Q: What does PBEsol give for PtPd₅ (Cmmm)?
A: The volume is 14.6 Å3/atom.

Task: estimate the rVV10 result for Pb₂In₂STe₄ (R3m).
Answer: C33 46.00 GPa, C44 9.37 GPa and Poisson's ratio (Voigt–Reuss–Hill average) 0.355